Simulation summary

Compound; Functional; no-phonon line energy [eV]; Huang-Rhys factor S; τ_rad [ns]; Stark dipole Δμz [D]
OV⁰ in 3C-SiC at (+0.8, −1.2, 0)% strain; VASP (PBE, k-mesh); 1.030; 1.30; 75.5; -1.16